First-principles data

According to r2SCAN ΔSCF on r2SCAN+rVV10 geometries, a surface Si atom (bonded to 3 Si, and to Si of the adsorbate; 0.3 Å below the adsorbate-free surface's top heavy atom; one of 2 alike) beside intact adsorbed SiF2 on bare (100)-oriented silicon surface with asymmetric dimers in a primitive (2×2) pattern (coverage 0.85 per nm²) (remark: its lab check passed, but had no case like this) has a binding energy E_b of the silicon 2p3/2 level with respect to the vacuum level of the surface without adsorbates (calibrated to one measured line) of 104.10 eV, an E_B(Si 2p3/2) − E_B(substrate Si 2p3/2) of -0.14 eV, an initial-state part of BE(Si 2p3/2) − BE(substrate Si 2p3/2) of -0.10 eV and a Si 2p3/2 XPS shift due to final-state effects, measured from the substrate's own peak of -0.04 eV. According to r2SCAN on RPBE geometries, B interstitial at a basal ⟨a⟩ edge dislocation in cobalt metal (Co) (P63/mmc, no. 194) (Burgers vector 1/3⟨11-20⟩, line along ⟨1-100⟩, glide plane (0001), one defect per 8.7 Å of line) (remark: this method missed its lab check in other metals; this method wrongly puts fcc cobalt below hcp) has a binding energy to the dislocation (positive = attractive) of 0.50 eV. At the HSE06 hybrid DFT level, an oxygen divacancy in hafnium zirconate (HfZrO4) (Pc, no. 7) (an ordered alloy, in its lowest form at each charge) (remark: the supercell may bias an open shell's anisotropy; not checked against measurements) shows a lowest eigenvalue of the elastic dipole tensor in charge state +1, with the Fermi level at the VBM (positive for lattice expansion) of -8.0 eV, a middle eigenvalue of the elastic dipole tensor, charge state +1, E_F at the valence band maximum (positive for lattice expansion) of -4.8 eV and a maximum principal elastic dipole, charge +1, E_F − E_VBM = 0 (positive for expansion) of 0.3 eV. According to r2SCAN meta-GGA, elemental ruthenium (Ru) (P63/mmc, no. 194) (in uniaxial strain normal to (0001), lateral lattice held) has a tensile stress (true) at 1.2% extension of 7.81 GPa, a tensile stress (true) at 3% extension of 18.2 GPa and a tensile stress (true) at 6% extension of 32.4 GPa. According to DD-PBE0, interstitial molecular O2 in amorphous In-Ga-Zn-O with In:Ga:Zn of 10:1:1 (at a site beside a void where it rests at charge 0 as a triplet O2 molecule, with O bonded to In at 2.64 Å, and O bonded to no metal) (remark: a learned potential made the glass; not checked against measurements, and a related check on crystals missed; one site in one model; includes a lasting rearrangement of the glass) has a (0/2−) transition level below the conduction band of 0.83 eV and a (1−/2−) double acceptor level below the conduction band of 0.88 eV. According to transition-state theory on r2SCAN+rVV10, the reaction MoCl5 → MoCl4* + Cl* at a full inhibitor layer of isopropanol (bound by iPrOH → C3H7O* + ½ H2; 4.0 per nm²), less one molecule per cell, on clean W(110) surface (1.48 nm² cell, gas at 10 Pa) (remark: not checked against measurements; from a constrained structure, not a true saddle; the inhibitors move aside, over an unknown barrier; with estimated vibrations) has a log10 of the probability of reaction per gas-surface collision at 400 °C of 0.0. At the r2SCAN-D4//ωB97X-D3(BJ) level, cleavage of the V(NH2)–NH2 bond in gas-phase V(NH2)2 (remark: not checked against measurements) shows a bond dissociation energy D_0 of 3.63 eV. At the ωB97M-V//ωB97X-D3(BJ) level, the gas-phase dissociation S(NH2)2 → H2NS + NH2 (remark: not checked against measurements) shows a bond dissociation energy D_0 of 2.55 eV.